* ordered Mg₀.₄Zn₀.₆Se₀.₆Te₀.₂S₀.₂ in #8: DFT (LDA) (remark: doubtful: it includes the strain energy of another functional's geometry) enthalpy of mixing ΔH_mix from the Cm end members Mg₂Zn₃Se₃Te₂ and Mg₂Zn₃Se₃S₂ 18.30 meV/atom
* Nb4InGeN2 in P-6m2: PET-OMat-S (machine-learned potential) ΔHf -0.6 eV atom⁻¹
* hexagonal Ni₃In, -0.8% uniaxial deformation along [11̄00]: DFT-r2SCAN total magnetic moment per atom 0.2 μ_B/atom
* ScRhCu₄ in #216: PET-OMAD-S (machine-learned potential) compression modulus 156 GPa